First-principles data

substitutional titanium impurity on a host site 2.3 Å below the stepped (321) face of molybdenum / r²SCAN+rVV10 on rescaled rev-vdW-DF2 geometries (remark: the same calculation in rev-vdW-DF2 missed its lab check on pure metals) / E_f(Ti_Mo) with respect to solid Ti and Mo: -0.96 eV / impurity segregation energy, E(this site) − E(same site type 4.0 Å deep): -0.10 eV
substitutional Br impurity at a lattice site 4.6 Å beneath the (110) surface of Ta / rev-vdW-DF2 (remark: this method missed its lab check on pure metals) / energy to replace one tantalum atom with bromine, referred to gaseous HBr less half a molecule of H2 and to solid tantalum: 2.12 eV
one S atom filling a single Sc vacancy 4.9 Å beneath the Al/Sc-terminated (111) facet of Al3Sc, S displaced from the lattice site after relaxation / r²SCAN+rVV10 on rescaled rev-vdW-DF2 geometries (remark: the same calculation in rev-vdW-DF2 missed its lab check on pure metals) / substitutional formation energy E_f (μ_S from gaseous H2S minus H2, μ_Sc from bulk solid Sc): 2.80 eV
Cu-substituted NiAl(110) (one Al replaced in the terminating Al/Ni plane) / r²SCAN+rVV10 on rescaled rev-vdW-DF2 geometries (remark: the same calculation in rev-vdW-DF2 missed its lab check on pure metals) / E_f(Cu_Al) with respect to solid Cu and Al: 1.50 eV / impurity segregation energy, E(this site) − E(same site type 4.2 Å deep): 0.30 eV
Ta in place of one Ru atom 3.9 Å below the stepped Ru(10-15) surface / rev-vdW-DF2 (remark: this method missed its lab check on pure metals) / E_f(Ta_Ru) with respect to solid Ta and Ru: -0.88 eV
Nb-substituted W(110) (one host atom replaced in the top layer) / r²SCAN+rVV10 on rescaled rev-vdW-DF2 geometries (remark: the same calculation in rev-vdW-DF2 missed its lab check on pure metals) / E_f(Nb_W) with respect to solid Nb and W: -0.77 eV / impurity segregation energy, E(this site) − E(same site type 4.4 Å deep): -0.36 eV
W on Zr's site in amorphous Zr41Si11N48, mean over sites / RPBE on r²SCAN geometries (remark: not checked against measurements; a learned potential made the glass) / substitution energy relative to bulk W and bulk Zr: 2.81 eV
one Cl atom filling a single Ir vacancy 4.4 Å beneath the Al/Ir-terminated (110) facet of IrAl / r²SCAN+rVV10 on rescaled rev-vdW-DF2 geometries (remark: the same calculation in rev-vdW-DF2 missed its lab check on pure metals) / energy to replace one iridium atom with chlorine, referred to gaseous HCl less half a molecule of H2 and to solid iridium: 5.88 eV